DFT results

## cubic BeS(110)/cubic KBr(110) interface, coincidence cell 3
r²SCAN+rVV10 with HSE06 band edges results
barrier height for holes going from BeS to KBr: 1.27 eV
barrier height for electrons going from KBr to BeS: -0.168 eV

## triclinic CaGe2O5(100)/tetragonal ZrO2(101) interface
r²SCAN+rVV10 with HSE06 band edges results
barrier height for holes going from CaGe2O5 to ZrO2: -1.01 eV
barrier height for electrons going from ZrO2 to CaGe2O5: -2.03 eV